Simulation summary

According to DFT (LDA), the As_S defect (site 2 of 2) in ZnIn2S2Se2 (P1) (1/10 substitution) has a M_tot per cell of 1 μ_B and a maximum spin magnetic moment on a single atom of 0.669 μ_B.